First-principles data

hybrid DFT (HSE06) run on Rb2MoCl4Br2 in I4/mmm finished: E_f = -1.50 eV/atom
DFT-PBEsol run on LuScCF2 in C2/m, #12 finished: E_f = -2.45 eV/atom
DFT (r2SCAN) run on MoVC2 in P-3m1, #164 finished: E_f = -0.15 eV/atom
r²SCAN+rVV10 run on BiSb3Se4Te2 in Cm, #8 (remark: doubtful: it includes the strain energy of another functional's geometry) finished: E_f = -0.23 eV/atom
DFT (r2SCAN) run on LaAgSeTe in P21/c, #14 finished: E_f = -1.42 eV/atom
DFT (r2SCAN) run on Ti2In3 in P4/m, #83 finished: E_f = -0.21 eV/atom
SevenNet-0 (machine-learned potential) run on barium ruthenate in Imma, #74 finished: E_f = -1.76 eV/atom
WC run on Na3Ba3AsSb2 in P-62m, #189 (remark: doubtful: it includes the strain energy of another functional's geometry) finished: E_f = -0.95 eV/atom
DFT-PBEsol run on ordered GaP0.6As0.4 in Imm2, #44 finished: E_f = -0.37 eV/atom
SG4 run on MgBePb2P4 in I-4, #82 finished: E_f = 0.02 eV/atom
DFT (r2SCAN) run on TaW2Mo in F-43m, #216 finished: E_f = -0.11 eV/atom
DFT (r2SCAN) run on ordered RbInSe1.5S0.5 in Pm, #6 finished: E_f = -1.04 eV/atom
DFT (r2SCAN) run on Mg4Au3In in R-3m, #166 finished: E_f = -0.48 eV/atom
r²SCAN+D4 run on LiZnCl3 in C2/m, #12, ultrathin sheet, 1 monolayer finished: E_f = -1.65 eV/atom
MACE-MPA-0 (machine-learned potential) run on KTlInTiCl6 in R3, #146 finished: E_f = -1.52 eV/atom
PET-MAD-S 1.6+D3(BJ) (machine-learned potential) run on ordered Cs1.5Rb0.5CdSnTe4 in P222, #16 finished: E_f = -0.84 eV/atom